1. LuB2 on 4H-SiC(0001): r2SCAN with HSE06 band edges (remark: this method failed its lab check) electron barrier 1.28 eV, hole barrier 1.86 eV
2. Fm-3m Cu(100) on P-4m2 AlInP2(001) [zincblende (100)]: r2SCAN+rVV10 with HSE06 band edges (remark: this method failed a lab check: a barrier's change between two metals on one substrate) electron barrier 0.92 eV, hole barrier 1.26 eV